Simulation summary

Formula & Space group & Functional & Remark & Result & experiment \\
\hline
WSrF6 & R-3 & r2SCAN+U & - & ρ 4.56 g/cm3 & - \\
ZnPdBaAs2 & I-4m2 & r²SCAN & - & ρ 6.85 g/cm3 & - \\
CrMg2BaH8 & P-3m1 & r²SCAN & - & ρ 3.08 g/cm3 & - \\
Ga7Ba & C2/m & r²SCAN & elastically unstable & ρ 5.97 g/cm3 & - \\
Ga10CoY2 & I4/mmm & r²SCAN & - & ρ 6.57 g/cm3 & - \\
Sn2Pd4Ti3 & P-3m1 & r²SCAN & - & ρ 8.96 g/cm3 & - \\
ZnAu6Sr & P4/mmm & r²SCAN & elastically unstable & ρ 13.3 g/cm3 & - \\
dittmarite-type NH4NiPO4·H2O & - & r2SCAN+U+rVV10 & - & ρ 2.77 g/cm3 & density 2.7 g/cm³ (orthorhombic) \\
Pt3Ni3Co2 & Pmmm & r²SCAN & - & ρ 14.4 g/cm3 & - \\
Li4MgCo3O8 & C2/m & r2SCAN+U & - & ρ 4.54 g/cm3 & - \\
PbCe2At2 & P-3m1 & r2SCAN+rVV10 & - & ρ 7.34 g/cm3; spin-orbit-corrected formation energy per atom -1.035 eV/atom & - \\
Cr4La3SrO12 & Cm & r2SCAN+U & - & ρ 6.48 g/cm3 & - \\
ZnCuYGe2 & I-4m2 & r²SCAN & - & ρ 6.89 g/cm3 & - \\
Al2Cu5Ba & Immm & r²SCAN & - & ρ 6.06 g/cm3 & - \\
Au3YSi2 & C2/m & r²SCAN & elastically unstable & ρ 10.8 g/cm3 & - \\
Fe3Y2Ge5 & Ibam & r²SCAN & - & ρ 7.08 g/cm3 & - \\
In & R-3m & r²SCAN & elastically unstable & ρ 7.24 g/cm3 & In (A6, I4/mmm): density 7.31 g/cm³ (298 K) \\
Sb2TeS5 & Cmcm & r2SCAN+rVV10 & - & ρ 3.69 g/cm3 & - \\
AgBi4Te7 & P-3m1 & r2SCAN+rVV10 & - & ρ 7.73 g/cm3 & - \\
CaWO4 (calcium tungstate) & Cmc21 & r²SCAN & - & ρ 6.20 g/cm3 & CaWO4 (scheelite, I41/a): density 6 g/cm³ (specific gravity) \\
Ba12P6N & R-3 & r2SCAN+rVV10 & - & ρ 4.29 g/cm3 & - \\
Y2GeTaN5 & Cmc21 & r²SCAN & - & ρ 7.66 g/cm3 & - \\
ZnNbF6 & C2/m & r²SCAN & - & ρ 3.91 g/cm3 & - \\
SrCs2P2O7 & C2/c & r²SCAN & - & ρ 4.20 g/cm3 & - \\